Q: What does r²SCAN molecular dynamics give for the recoil ejection of Cl from the surface of amorphous HfO₂ (6.7 OH per nm²) after substitution of Cl for OH at 5.0 per nm² (kick along the outward normal to the Cl atom, which has 3 Cl-Hf bonds to the surface and lies 2.01 Å below the highest atom, 1.19 nm² cell at 0 K, one trajectory after a recoil of 7.69 eV) (remark: the fragment may still share charge with the slab where its flight was stopped; a learned potential made the glass)?
A: The surface-normal KE of Cl (t = 8.38 fs) is 6.95 eV, the surface-normal KE of Cl (t = 17.32 fs) is 5.68 eV, the surface-normal KE of Cl (t = 26.32 fs) is 4.57 eV, the surface-normal KE of Cl (t = 36.82 fs) is 3.64 eV, the surface-normal KE of Cl (t = 48.82 fs) is 2.97 eV and the surface-normal KE of Cl (t = 62.32 fs) is 2.49 eV.